Crystal & Space group & System & Theory & Remark & Result & measured \\
\hline
rock-salt RbI & No. 225 & - & r²SCAN+rVV10 & - & ρ 3.60 g cm⁻³; ΔE vs. competing phases -282 meV atom⁻¹; cohesive energy of the solid 2.84 eV/atom & density = 3.55 g/cm³ (NaCl type), cohesive energy = 123.6 kcal/mol (experimental atomization energy per formula unit) \\
ordered Mg$_{0.5}$Cd$_{0.5}$S & No. 115 & - & HSE06 hybrid DFT & - & calculated E$_{g}$ (direct) 3.15 eV; calculated fundamental gap including spin–orbit effects 3.12 eV; ρ 3.47 g cm⁻³; ΔE vs. competing phases 13 meV atom⁻¹ & - \\
samarium tantalum oxide (Sm$_{3}$TaO$_{7}$) & No. 20 & - & DD-r²SCANH & 4f levels left out & difference between the lowest direct and fundamental band gaps (E$_{dir}$ − E$_{g}$) in DD-r2SCANH 0.25 eV & - \\
As1 Sb1 Se3 & No. 62 & - & r²SCAN+rVV10 & - & formation energy -0.19 eV/atom & - \\
N3 Si1 Ti4 & No. 194 & - & r2SCAN meta-GGA & - & room-temperature resistivity 36.9 μΩ·cm & - \\
Al2 O6 Se1 & No. 136 & - & the study of doping limits (r²SCAN+rVV10, against HSE06's band edges) & - & p-type doping limit above the VBM 0.14 eV; n-type pinning energy below the CBM 0.81 eV & - \\
C$_{2}$HN$_{7}$O$_{6}$ & No. 14 & - & r²SCAN+rVV10 & - & G-modulus 9 GPa; elastic modulus 22 GPa & - \\
Ti6TaRe2 & C2/m & (001) surface & r2SCAN meta-GGA & - & surface energy γ 1.95 J/m2 & - \\
YGa7Al24N32 & Cm & (110) surface & r2SCAN meta-GGA & - & surface energy γ 2.12 J/m2 & - \\
zirconium nitride (Zr$_{3}$N$_{2}$) & No. 70 & - & r²SCAN+rVV10 & - & G-modulus 96 GPa; elastic modulus 248 GPa & - \\
platinum gallium germanide (PtGaGe) & No. 216 & - & r2SCAN meta-GGA & - & elongation of the equilibrium crystal shape 1; flatness of the equilibrium crystal habit 1; Wulff-averaged surface energy 0.89 J/m2; E$_{form}$ (5 nm NP) -0.351 eV/atom & - \\
bismuth indium oxide (BiInO$_{2}$) & No. 194 & - & r²SCAN+rVV10 & - & G-modulus 41 GPa; elastic modulus 111 GPa & - \\
Na3CrF6 & P21/c & - & r²SCAN+U & - & formation energy -3.08 eV/atom & - \\
Ge1 Sc2 Te4 & No. 166 & - & r²SCAN+rVV10 & - & formation energy -0.97 eV/atom & - \\
indium tin oxide (In$_{4}$Sn$_{3}$O$_{12}$) & No. 2 & magnesium substitutional on indium & r²SCAN, against HSE06's band edges & - & donor CTL below the CB minimum 1.47 eV; acceptor level position above E$_{v}$ 1.29 eV; min(E$_{T}$ − E$_{V}$, E$_{C}$ − E$_{T}$) for the deepest defect level 1.29 eV & - \\
LiAg7Au8F32 & C2 & no spin & PBE0 & - & ρ 6.51 g cm⁻³ & - \\
Zr$_{2}$InC MAX phase(0001) surface & No. 194 & - & RPBE & on the Zr side of (0001), nearest to Zr & dissociative adsorption barrier of gas-phase N$_{2}$ (RPBE) 0.04 eV & - \\
hafnium niobium carbide (Hf$_{2}$Nb$_{2}$C$_{3}$) & No. 166 & (10$\bar{1}$4)-oriented surface & DFT (PBEsol) & - & surface energy γ 2.65 J/m2 & - \\
CePdAs & P63/mmc & (10-12) surface & RPBE & - & O adsorption energy (RPBE) -1.86 eV; CO adsorption energy (RPBE) -1.13 eV; O adsorption energy minus CO adsorption energy (RPBE) -0.74 eV & - \\
indium osmium vanadium oxide (In$_{12}$OsV$_{3}$O$_{28}$) & No. 44 & - & r2SCAN meta-GGA & - & total magnetic moment per atom 0.00 μB/atom & - \\
C$_{6}$H$_{5}$O$_{4}$N$_{2}$F & No. 14 & - & r²SCAN+rVV10 & - & bulk modulus B 15 GPa & - \\
Ti3ON & C2/m & (10-1) surface & r2SCAN meta-GGA & - & surface energy γ 1.62 J/m2 & - \\
magnesium cobalt palladium antimonide (Mg$_{8}$CoPd$_{40}$Sb$_{7}$) & No. 139 & - & r2SCAN meta-GGA & - & ρ 9.51 g cm⁻³; ΔE vs. competing phases 28 meV atom⁻¹; cohesive energy of the solid 4.03 eV/atom; total DOS at the Fermi energy 0.33 per eV per atom & - \\
Mg1 Sb4 Te7(10$\bar{1}$4) surface & No. 164 & - & r2SCAN meta-GGA & - & surface energy γ 0.27 J/m2 & - \\